First-principles data

an O vacancy in a stack of monoclinic HfO2(010) between TiN(001) electrodes with 3.7 more O per nm², 9.6 Å from the electrode's outer plane at interface 1, in the monoclinic HfO2, at a site bonded to 4 Hf, 9.4×10¹³ per cm² by HSE06 (remark: one site in one model; includes a wider rearrangement of the stack; not checked against measurements) -> formation energy at the electrode's Fermi level (against O2 molecules) 6.43 eV, scavenging energy to move this site's O into the electrode (negative if favourable) (on an inner site of the electrode's N, which is pushed towards the interface or into it) 7.46 eV, scavenging energy to move this site's O into the electrode (negative if favourable) (in a vacancy of N that the electrode already has) 2.63 eV, energy to move this site's O to the nearer interface (negative if favourable) 4.28 eV
N site occupied by O in a stack of amorphous ZrO2 between two TiN(001) contacts, at a depth of 4.2 Å into the electrode from interface 1, bonded to 6 Ti, 8.6×10¹³ cm⁻² by PBEsol (remark: one site in one model; not checked against measurements) -> formation energy at the electrode's Fermi level (against O2 molecules and N2 molecules) -1.66 eV
Cl substituting for O in a stack of amorphous Al2O3 sandwiched between Mo(110) electrodes, with 6.2 nm⁻² of excess O, interface #1, 1.5 Å from the electrode's outermost atomic layer, first shell of 1 Al and 3 Mo, 8.9×10¹³/cm² by r2SCAN (remark: one site in one model; includes a wider rearrangement of the stack; not checked against measurements) -> formation energy at the electrode's Fermi level (against Cl2 molecules and O2 molecules) 3.11 eV